DFT results

Within r²SCAN+rVV10, the reaction Mo(cht)(CO)3 → Mo(cht)(CO)2* + CO* (Mo(cht)(CO)3 = tricarbonyl(cycloheptatriene)molybdenum) at a full inhibitor layer of aniline (bound by aniline → C6H6N* + ½ H2; 2.6 per nm²) on pristine Mo(110) (1.54 nm² cell) is found to have a shorter reacting Mo-C distance at the transition state of 2.16 Å and a longer active Mo-C distance in the transition state of 3.12 Å.
Within r²SCAN+rVV10, the reaction Mo(CO)6 → Mo(CO)5* + CO* at a full inhibitor layer of iodoethane (bound by EtI → C2H5* + I*; 1.7 per nm²) on clean TiN (100) facet (1.78 nm² cell) (remark: the inhibitors move aside, over an unknown barrier) is found to have a reacting Mo-C distance at the transition state of 2.49 Å, a reacting Mo-Ti distance at the transition state of 3.43 Å and a reacting C-Ti distance at the transition state of 2.45 Å.
The reaction Mo(cht)(CO)3 → Mo(cht)(CO)2* + CO* (Mo(cht)(CO)3 = tricarbonyl(cycloheptatriene)molybdenum) at a full inhibitor layer of pyridine (bound by pyridine → C5H4N* + ½ H2; 4.7 per nm²) on pristine W(110) (1.48 nm² cell) was studied in r²SCAN+rVV10 (remark: the inhibitors move aside, over an unknown barrier), where its reacting Mo-C distance at the transition state equals 2.63 Å and its reacting C-W distance at the transition state equals 2.65 Å.